monoclinic Zr$_{3}$TiMoC$_{5}$ (space group Cm), neutral B at an interstitial site, relative to the pure elements, supercell of 30 atoms / DFT (PBEsol) / formation energy 0.8 eV
In$_{4}$Se$_{3}$S, neutral vacant In site (site 3 of 8) in a sheet, relative to the pure elements, supercell of 32 atoms / PBEsol+D3 (remark: doubtful: it includes the strain energy of another functional's geometry) / formation energy 2.3 eV